{"compound": "bixbyite scandium(III) oxide", "system": "vacancy–H complex (V(Sc)–H(i)), Sc site (6 × O, 2.08–2.16 Å), q = -2", "method": "DFT (r2SCAN)", "remark": "such values missed their lab check, which had only other elements", "initial-state Sc 2p BE shift vs. pristine bulk (one atom at 3.7 Å from the defect center, lower-valued of 2 distinct environments there) [eV]": -0.85, "initial-state chemical shift of the scandium 2p binding energy, referenced to the perfect lattice, for the atom with the higher value of 2 distinct kinds lying 3.7 Å from the centre of the defect [eV]": -0.70}